Computed values

gaseous Mn(CF3)(CO)5⁺, doublet, cation of: pentacarbonyl(trifluoromethyl)manganese / ωB97X-D3(BJ) / net Hirshfeld charge on the Mn atom: 0.06 e / CF3 Hirshfeld charge: -0.11 e / minimum Hirshfeld fragment charge of one carbonyl ligand: 0.20 e / highest Hirshfeld charge on any carbonyl ligand: 0.23 e / Hirshfeld spin population on the Mn atom: 0.97 / spin population on CF₃ (Hirshfeld): -0.02